First-principles data

Within r2SCAN on HSE06 geometries, a vacancy–aluminum defect pair (V_Si–Al_Si) in silicon-I (charge -1, spin 1, about D3d symmetry, nucleus: Si with 4 Si at 2.35 to 2.36 Å, 3.96 Å from the atom with the most spin, mean of 12 alike) (remark: the ground state is unsure) is found to have a net spin on the atom (in its Voronoi cell) of 0.021 electrons.

Fe on Si's site in 4H-SiC (P63mc) (4H polytype, charge 0, spin 2, on the hexagonal site of Si, about Cs symmetry, nucleus: C with 3 Si at 1.87 to 1.90 Å and 1 Fe at 1.98 Å, 1.98 Å from the atom with the most spin, mean of 2 alike) was studied in r2SCAN on HSE06 geometries, where its net spin on the atom (in its Voronoi cell) equals -0.025 electrons.